Calculations on monoclinic Ni4Ti4GeSi3 (Pm, #6) (-1% uniaxial strain along [100]) with LDA yield an average DOS within approximately ±0.4 eV of the Fermi level of 0.539 states/eV per atom. With PBEsol, we obtain for tetragonal SnZn8Sr4GeSi6 (I-42m, #121) (at 7.5 GPa) an average DOS within approximately ±0.4 eV of the Fermi level of 0.167 states/eV per atom. With PBEsol, we obtain for Ti4NbMo3Fe4 (P2/m) an average DOS within approximately ±0.4 eV of the Fermi level of 1.103 states/eV per atom. With MS0, we obtain for Zr4Ag3Au5 (I4mm) an average DOS within approximately ±0.4 eV of the Fermi level of 0.404 states/eV per atom. With r2SCAN, we obtain for trigonal Sn4CuAuNi2 (P-3m1, #164) an average DOS within approximately ±0.4 eV of the Fermi level of 0.401 states/eV per atom. Calculations on tetragonal RhCoNb6 (P-4m2, #115) with r2SCAN yield an average DOS within approximately ±0.4 eV of the Fermi level of 0.880 states/eV per atom. Calculations on SnSTe (Aem2) with rev-vdW-DF2 (remark: doubtful: a label or description may not fit the structure that was computed) yield an average DOS within approximately ±0.4 eV of the Fermi level of 0.452 states/eV per atom. With BEEF-vdW, we obtain for monoclinic Zr2HfBa3P6 (C2/m, #12) an average DOS within approximately ±0.4 eV of the Fermi level of 0.198 states/eV per atom. With rev-vdW-DF2, we obtain for trigonal PtSe2O6F2 (P-3, #147) (on the lattice of PtS2O6F2) an average DOS within approximately ±0.4 eV of the Fermi level of 0.458 states/eV per atom. With BEEF-vdW, we obtain for monoclinic Al16RhCuRu6 (C2/m, #12) (+1% biaxial strain in the (001) plane) an average DOS within approximately ±0.4 eV of the Fermi level of 0.264 states/eV per atom. With r2SCAN+rVV10, we obtain for monoclinic WVNbTaTe8 (Cm, #8) an average DOS within approximately ±0.4 eV of the Fermi level of 0.395 states/eV per atom, a spin polarization near EF of -5.33 % and a largest single-site spin moment (m_max) of 1.605 μB. With EV93, we obtain for tetragonal Ta2PdO6 (P42/mnm, #136) (remark: doubtful: a missing or small moment may come from starting with too little spin, or none) an average DOS within approximately ±0.4 eV of the Fermi level of 0.484 states/eV per atom.